Calculated properties

| Crystal | Symmetry | System | Method | Remark | Result |
|---|---|---|---|---|---|
| Ag3 B1 Fe2 | P21/m | - | r2SCAN meta-GGA | the magnetic order is undecided | largest atomic moment 2.61 μB; magnetisation 0.00 T; size of the spin polarisation at Fermi level 0.00 %; lead of parallel spins over the best other order -2 meV per magnetic atom |
| tolovkite (IrSbS) | P213 | start: r²SCAN | GW (G0W0 from r2SCAN) | - | calculated band gap 2.0 eV |
| Ba2 O12 Sb2 Sr2 Ti1 Zn1 | R-3 | (11-26) surface, against: water | r2SCAN+rVV10 | about 1.1 eV less on a face of like energy | semilocal ionisation energy 6.20 eV; semilocal electron affinity 3.23 eV |
| KIrGe | P4/nmm | (001) surface, slab: large | the study of adsorption in BEEF-vdW (on RPBE's structures) | - | spread of the adsorption energy of CO over BEEF-vdW's ensemble 0.14 eV |
| Ga2 Sn1 Ta5 | Fmmm | (110) surface | r2SCAN meta-GGA | - | surface energy 2.4 J/m2 |
| RbTl3V2O7 | P3m1 | N on O's site | the study of a defect (r2SCAN, against HSE06's band edges, with one trapped carrier's self-interaction removed) | - | defect's formation energy in mid-gap, under the growth that favours it 1.87 eV |
| Pd2 Si2 Sr1 | I4/mmm | (112) surface, sites: 2 | the study of adsorption in the RPA (on RPBE's orbitals and structures) | - | energy of H on one atom less that at its best other site, in the RPA -0.61 eV |
| Cl1 O35 Pb12 Tc1 Ti11 | P4mm | - | r2SCAN meta-GGA | - | largest atomic moment 2.17 μB; magnetisation 0.00 T; lead of parallel spins over the best other order -6 meV per magnetic atom |
| CsCl-type HfRh | - | - | r2SCAN meta-GGA | - | magnetic moment 0.0 μB/atom |
| Al2 Cu1 Li1 Se4 | I-4 | - | HSE06 hybrid DFT | - | calculated least direct gap 3.05 eV; calculated band gap with spin-orbit coupling 2.99 eV |
| YScSeS2 | Pnma | - | r2SCAN meta-GGA | - | magnetic moment 0.0 μB/atom |
| Ga1 Se4 Te4 V4 | F-43m | - | HSE06 hybrid DFT | - | calculated least direct gap 1.22 eV |
| Hg1 Mo2 Te4 | P-3m1 | hydrogen interstitial (H_i) | the study of a defect (r2SCAN+rVV10, against HSE06's band edges) | - | defect's formation energy in mid-gap, under the growth that favours it 1.16 eV |
| S16 Ta9 | P-3m1 | - | r2SCAN+rVV10 | - | volume 19 Å³/atom |
| VMn3Co4 | Im-3m | - | r2SCAN meta-GGA | - | volume 12 Å³/atom |
| WSi2N4 | R3m | - | r2SCAN+rVV10 | - | bulk modulus 135 GPa |
| La4 Pd2 Te8 Th1 | I-4 | - | r2SCAN+rVV10 | - | bulk modulus 55 GPa |
| Ni3 Pt9 Sc1 Ti3 | C2/m | neutral vacancy on the nickel sublattice (VNi), Ni-rich | r2SCAN meta-GGA | - | formation energy 1.3 eV |
| O12 S1 W3 | P21 | (100) surface | r2SCAN+rVV10 | - | semilocal electron affinity 7.41 eV; semilocal ionisation energy 9.31 eV |
| Be1 S3 Zn2 | Cc | (33-1) surface | r2SCAN+rVV10 | - | surface energy 0.7 J/m2 |
| In10 Mg1 S6 Se10 | R3m | - | r2SCAN meta-GGA | - | volume 25 Å³/atom |
| C6 Hf2 Mo3 Ti1 | P63/mcm | (11-22) surface | r2SCAN meta-GGA | - | work function 4.7 eV |
| Be22Al3Si24P47 | P2 | - | LAK | - | magnetic moment 0.0 μB/atom |
| Be7 Cu16 Si7 Sn1 Sr1 Te32 | Cmm2 | - | HSEsol | - | density 5.71 g/cm³; energy above competing phases 36 meV/atom |